DFT results

Calculations on an ordered monolayer of the phosphonic acid C7H9O3P (R-PO(OH)2 → RPO3H* + H*, R = benzyl, H* on a surface anion) on bare wurtzite ZnO(10-10) (Γ = 2.39 molecules nm⁻², 2/cell) with rev-vdW-DF2 (remark: protons moved, so the layer isn't quite the equation's product) yield a mean number of bonds to the surface of 2 per molecule and a mean bond length from the molecule's O to the surface's Zn of 1.97 Å. Calculations on an ordered monolayer of the thiol C12H10S (R-SH → RS* + ½ H2, R = biphenyl-4-yl) on bare Cu(111) (4.55 molecules per nm², 2 per cell) with rev-vdW-DF2 (remark: without the metal adatoms that real thiolates bind) yield a mean number of bonds to the surface of 3 per molecule and a mean bond length from the molecule's S to the surface's Cu of 2.34 Å. Calculations on an ordered monolayer of the phosphonic acid C6H7O3P (R-PO(OH)2 → RPO3H* + ½ H2, R = phenyl) on clean TiN(100) surface (Γ = 3.74 molecules nm⁻², 1/cell) with rev-vdW-DF2 yield a mean number of bonds to the surface of 2 per molecule and a mean bond length from the molecule's O to the surface's Ti of 2.08 Å. With rev-vdW-DF2, we obtain for an ordered monolayer of the sulfonic acid C6H6O3S (R-SO3H → RSO3* + H*, R = phenyl, H* on a surface anion) on bare (1̄11) surface of the monoclinic polymorph of HfO₂ (Γ = 2.29 molecules nm⁻², 1/cell) a mean number of bonds to the surface of 2 per molecule and a mean bond length from the molecule's O to the surface's Hf of 2.21 Å. With rev-vdW-DF2, we obtain for an ordered monolayer of the amine C6H7N (R-NH2 → RNH2*, R = phenyl) on pristine W(110) (Γ = 4.72 molecules nm⁻², 2/cell) a mean number of bonds to the surface of 1 per molecule and a mean bond length from the molecule's N to the surface's W of 2.39 Å. Calculations on an ordered monolayer of the aminosilane C10H17NSi (O-H* + R-SiMe2(NMe2) → O-SiMe2R* + HNMe2, R = phenyl) on (0001) face of α-quartz (SiO₂) carrying 9.7 geminal silanol groups per square nanometre (Γ = 2.44 molecules nm⁻², 2/cell) with rev-vdW-DF2 yield a mean number of bonds to the surface of 1 per molecule and a mean bond length from the molecule's Si to the surface's O of 1.69 Å. Calculations on an ordered monolayer of the thiol C2H6S (R-SH → RS* + H*, R = ethyl, H* on a surface anion) on clean Cu₂O(111) surface (Γ = 4.84 molecules nm⁻², 3/cell) with rev-vdW-DF2 (remark: a non-stoichiometric surface may be more stable; the molecules pull a cation off the surface, and may etch it) yield a mean number of bonds to the surface of 2 per molecule and a mean bond length from the molecule's S to the surface's Cu of 2.16 Å. With rev-vdW-DF2, we obtain for an ordered monolayer of the phosphonic acid C12H11O3P (R-PO(OH)2 → RPO3H* + ½ H2, R = biphenyl-4-yl) on pristine Ru(0001) (Γ = 3.97 molecules nm⁻², 2/cell) a mean number of bonds to the surface of 3 per molecule and a mean bond length from the molecule's O to the surface's Ru of 2.23 Å. With rev-vdW-DF2, we obtain for an ordered monolayer of the alkyne C8H6 (R-C≡CH → RCC* + ½ H2, R = phenyl) on pristine Mo(110) (Γ = 4.77 molecules nm⁻², 2/cell) a mean number of bonds to the surface of 6 per molecule and a mean bond length from the molecule's C to the surface's Mo of 2.23 Å. With rev-vdW-DF2, we obtain for an ordered monolayer of the alkene C14H12 (Si-H* + R-CH=CH2 → Si-CH2CH2R*, R = biphenyl-4-yl) on H-passivated Si(111) surface with one H per top-layer Si (Γ = 5.21 molecules nm⁻², 2/cell) a mean number of bonds to the surface of 1 per molecule and a mean bond length from the molecule's C to the surface's Si of 1.92 Å. With rev-vdW-DF2, we obtain for an ordered monolayer of the carboxylic acid C13H10O2 (R-COOH → RCOO* + H*, R = biphenyl-4-yl, H* on a surface anion) on clean anatase TiO₂(101) surface (Γ = 3.45 molecules nm⁻², 2/cell) (remark: protons moved, so the layer isn't quite the equation's product) a mean number of bonds to the surface of 1 per molecule and a mean bond length from the molecule's O to the surface's Ti of 2.00 Å. With rev-vdW-DF2, we obtain for an ordered monolayer of the thiol C2H6S (R-SH → RS* + ½ H2, R = ethyl) on pristine Au(111) (Γ = 5.49 molecules nm⁻², 2/cell) (remark: without the metal adatoms that real thiolates bind; without the herringbone reconstruction) a mean number of bonds to the surface of 2 per molecule and a mean bond length from the molecule's S to the surface's Au of 2.50 Å. With rev-vdW-DF2, we obtain for an ordered monolayer of the thiol C6H6S (R-SH → RS* + H*, R = phenyl, H* on a surface anion) on bare monoclinic WO3(001) (3.69 molecules per nm², 2 per cell) (remark: protons moved, so the layer isn't quite the equation's product) a mean number of bonds to the surface of 1 per molecule and a mean bond length from the molecule's S to the surface's W of 2.83 Å. Calculations on an ordered monolayer of the carboxylic acid C3H6O2 (R-COOH → RCOO* + H*, R = ethyl, H* on a surface anion) on bare monoclinic ZrO2(-111) (2.25 molecules per nm², 1 per cell) with rev-vdW-DF2 yield a mean number of bonds to the surface of 2 per molecule and a mean bond length from the molecule's O to the surface's Zr of 2.23 Å. Calculations on an ordered monolayer of the aminosilane C10H17NSi (O-H* + R-SiMe2(NMe2) → O-SiMe2R* + HNMe2, R = phenyl) on hydroxylated α-Al2O3(0001), with 15.3 bridging OH per nm² (2.56 molecules per nm², 2 per cell) with rev-vdW-DF2 yield a mean number of bonds to the surface of 1 per molecule and a mean bond length from the molecule's Si to the surface's O of 1.67 Å. Calculations on an ordered monolayer of the carboxylic acid C3H6O2 (R-COOH → RCOO* + ½ H2, R = ethyl) on pristine Co(0001) (Γ = 4.76 molecules nm⁻², 1/cell) with rev-vdW-DF2 yield a mean number of bonds to the surface of 2 per molecule and a mean bond length from the molecule's O to the surface's Co of 1.97 Å.